Computed values

| Formula | Space group | System | Functional | Remark | Result |
|---|---|---|---|---|---|
| Mo2As3P | P1 | - | DFT (LDA) | doubtful: it includes the strain energy of another functional's geometry | formation enthalpy -0.30 eV per atom |
| tetragonal Cu₂Pd₃ (110) surface | P4/mmm | film thickness 7.7 Å | DFT-HSE06 | doubtful: it includes the strain energy of another functional's geometry | γ_surf 1.46 J/m2 |
| tetragonal AlNbNiRu (100) surface | I4̄m2 | film thickness 8.0 Å | SCAN+rVV10 | - | average DOS within approximately ±0.2 eV of the Fermi level 0.750 states/eV per atom |
| rhombohedral InMg₂N (112̄0) surface | R3̄m | film thickness 8.0 Å | DFT-r2SCAN | - | calculated energy band gap 0.00 eV |
| orthorhombic GeSi₂Sn₂ | Imm2 | - | DFT-r2SCAN | - | average DOS within approximately ±0.4 eV of the Fermi level 0.061 states/eV per atom |
| tetragonal As₂Ge₂HfZr | P4mm | neutral V_{As} (5-fold site), 24-atom supercell, elemental reference states | DFT (LDA) | doubtful: it includes the strain energy of another functional's geometry | formation energy E_f 2.83 eV |
| orthorhombic AgK₂Sb | Cmcm | Zn_{Ag}, site fraction 1/8 | DFT-PBEsol | doubtful | substitutional energy 0.70 eV |
| VSb3Se8 | R-3m | sheet, 2 layers | r2SCAN+D3(BJ) | doubtful | average DOS within approximately ±0.2 eV of the Fermi level 0.268 states/eV per atom; near-EF spin polarization 3.41 % |